Simulation summary

Crystal	Space group	Functional	Bulk elastic modulus [GPa]
CaCoN	P4/mmm	r²SCAN	104